Calculated properties

RPBE on rescaled r²SCAN geometries gives one additional N atom incorporated in an amorphous Ta₅₀Si₂₀N₃₀ matrix (in one cell, at the highest saddle of the easiest endless path, with nearby atoms Si 1.76, Ta 2.04, Ta 2.13 Å away, without zero-point energy) (remark: not checked against measurements; exchange with the host's own atoms wasn't searched, and may be easier; for H in metallic glasses such barriers are mostly above the measured ones; a learned potential made the glass) an E_a for permeation from N₂(g) per atom of 1.04 eV and a diffusion activation energy of 1.64 eV. RPBE on rescaled r²SCAN geometries gives one additional H atom incorporated in an amorphous W₆₄B₂₀N₁₆ matrix (mean over cells, without zero-point energy) (remark: not checked against measurements; for H in metallic glasses such barriers are mostly above the measured ones; a learned potential made the glass) an E_a for permeation from H₂(g) per atom of 0.95 eV and a diffusion activation energy of 0.87 eV. r²SCAN gives one additional C atom incorporated in an amorphous Ru₇₂B₂₈ matrix (in one cell, at the highest saddle of the easiest endless path, with nearby atoms Ru 1.89, Ru 1.90, Ru 2.05, Ru 2.13, Ru 2.31 Å away, without zero-point energy) (remark: not checked against measurements; for H in metallic glasses such barriers are mostly above the measured ones; a learned potential made the glass) a Q_perm per atom, from diamond of 1.96 eV and a diffusion activation energy of 1.67 eV. r²SCAN gives one additional C atom incorporated in an amorphous Ta₅₀Si₂₀N₃₀ matrix (mean over cells, without zero-point energy) (remark: not checked against measurements; a cell of the glass isn't fully settled; the settled glass's own saddles weren't calculated, which makes the barrier unsure; for H in metallic glasses such barriers are mostly above the measured ones; a learned potential made the glass) a Q_perm per atom, from diamond of 2.16 eV. RPBE on rescaled r²SCAN geometries predicts that one additional B atom incorporated in an amorphous Al₆₀Ti₄₀ matrix (in one cell, at the highest saddle of the easiest endless path, with nearby atoms Al 2.13, Al 2.18, Ti 2.23, Ti 2.46, Ti 2.55, Ti 2.58 Å away, without zero-point energy) (remark: not checked against measurements; a learned potential made the glass) has a Q_perm per atom, from α-rhombohedral B of 1.21 eV. PBEsol on rescaled r²SCAN geometries gives one additional N atom incorporated in an amorphous Ta₄N matrix (in one cell, at the highest saddle of the easiest endless path, with nearby atoms Ta 1.96, Ta 2.00, Ta 2.20, Ta 2.26, Ta 2.31 Å away, without zero-point energy) (remark: not checked against measurements; exchange with the host's own atoms wasn't searched, and may be easier; for H in metallic glasses such barriers are mostly above the measured ones; a learned potential made the glass) an E_a for permeation from N₂(g) per atom of -1.04 eV and a diffusion activation energy of 1.89 eV. RPBE on rescaled r²SCAN geometries predicts that one additional B atom incorporated in an amorphous Ti₃₇Al₂₇C₃₆ matrix (mean over cells, without zero-point energy) (remark: not checked against measurements; for H in metallic glasses such barriers are mostly above the measured ones; a learned potential made the glass) has a Q_perm per atom, from α-rhombohedral B of 1.43 eV. r²SCAN predicts that an extra S atom in amorphous W2N (mean over cells, without zero-point energy) (remark: not checked against measurements; the glass itself settled at a saddle, which makes this unsure; a cell of the glass isn't fully settled; the settled glass's own saddles weren't calculated, which makes the barrier unsure; an unconverged hop may be higher; leaves out a cell with no converged saddle; for H in metallic glasses such barriers are mostly above the measured ones; a learned potential made the glass) has an E_a per atom for permeation from triplet S₂(g) of 2.25 eV. PBEsol on rescaled r²SCAN geometries predicts that one additional C atom incorporated in an amorphous TiN matrix (mean over cells, without zero-point energy) (remark: not checked against measurements; leaves out a cell with no converged saddle; for H in metallic glasses such barriers are mostly above the measured ones; a learned potential made the glass) has a Q_perm per atom, from diamond of 3.34 eV.